DFT results

PBEsol + Landauer transport run on S solute at the fcc Ir Σ7 (321)[-111] STGB, replacing Ir, 1.21 solute atoms per nm² (remark: the same calculation in r2SCAN missed its lab check on pure metals' clean boundaries; may not be converged) finished: solute contribution to the specific grain boundary resistance = 0.010 fΩ m², RA = 0.733 fΩ m², mean reflection coefficient for electrons = 59.7 %, Landauer conductance per unit area = 0.8142 ×10¹⁵ S/m²
PBEsol + Landauer transport run on Sc at the Σ3 STGB (boundary plane (111), tilt axis [1-10]) in bcc Mo, replacing Mo, 1.45 solute atoms per nm² (remark: the same calculation in r2SCAN missed its lab check on pure metals' clean boundaries; may not be converged) finished: solute contribution to the specific grain boundary resistance = 0 fΩ m², RA = 0.773 fΩ m², mean reflection coefficient for electrons = 49.2 %, Landauer conductance per unit area = 0.6366 ×10¹⁵ S/m²
r²SCAN + Landauer transport run on interstitial B at the (112)[1-10] symmetric tilt grain boundary in C11b MoSi2, 1.22 solutes per nm² of boundary (remark: this method missed its lab check on pure metals' clean boundaries; may not be converged; sensitive to the cell, as the crystal has few channels) finished: solute contribution to the specific grain boundary resistance = -0.9 fΩ m², RA = 13.9 fΩ m², mean reflection coefficient for electrons = 64.4 %, Landauer conductance per unit area = 0.04628 ×10¹⁵ S/m²
PBEsol + Landauer transport run on CsCl-type NiAl Σ3 (112)[1-10] symmetric tilt boundary with Sn replacing Ni, 4.98 solutes per nm² of boundary (remark: the same calculation in r2SCAN missed its lab check on pure metals' clean boundaries; the solute changed the boundary's structure; may not be converged) finished: solute contribution to the specific grain boundary resistance = 0.391 fΩ m², RA = 0.672 fΩ m², mean reflection coefficient for electrons = 41.4 %, Landauer conductance per unit area = 0.6160 ×10¹⁵ S/m²
PBEsol + Landauer transport run on Mn on Ti sites of the (011) twin boundary in the C54 polymorph of TiSi2, 0.88 solute atoms per nm², with a the shortest axis and c the longest (remark: the same calculation in r2SCAN missed its lab check on pure metals' clean boundaries; the solute hardly binds there; the solute's site lies off the boundary plane; what a magnetic solute adds depends strongly on the functional; the functionals differ on the solute's moment; may not be converged; its magnetic state is unsure) finished: solute contribution to the specific grain boundary resistance = 0.286 fΩ m², RA = 1.07 fΩ m², mean reflection coefficient for electrons = 39.5 %, Landauer conductance per unit area = 0.3698 ×10¹⁵ S/m²
PBEsol + Landauer transport run on substitutional Mn on Al sites at the θ-CuAl2 (101)[010] symmetric tilt boundary, 4.34 solutes per nm² of boundary (remark: the same calculation in r2SCAN missed its lab check on pure metals' clean boundaries; a lower structure of the clean boundary exists; what a magnetic solute adds depends strongly on the functional; may not be converged) finished: solute contribution to the specific grain boundary resistance = 0.312 fΩ m², RA = 0.949 fΩ m², mean reflection coefficient for electrons = 49.0 %, Landauer conductance per unit area = 0.5162 ×10¹⁵ S/m²
LAK + Landauer transport run on (011) twin boundary in MnP-type NiSi with interstitial nitrogen, 3.01 solutes per nm² of boundary (remark: the same calculation in r2SCAN missed its lab check on pure metals' clean boundaries; the solute changed the boundary's structure; may not be converged) finished: solute contribution to the specific grain boundary resistance = 0.17 fΩ m², RA = 2.05 fΩ m², mean reflection coefficient for electrons = 53.5 %, Landauer conductance per unit area = 0.2607 ×10¹⁵ S/m²
r²SCAN + Landauer transport run on P at the (10-12)[1-210] symmetric tilt grain boundary in hcp Ru, substituting for Ru, 5.84 solute atoms per nm² (remark: this method missed its lab check on pure metals' clean boundaries; may not be converged) finished: solute contribution to the specific grain boundary resistance = -0.075 fΩ m², RA = 0.470 fΩ m², mean reflection coefficient for electrons = 45.0 %, Landauer conductance per unit area = 0.9582 ×10¹⁵ S/m²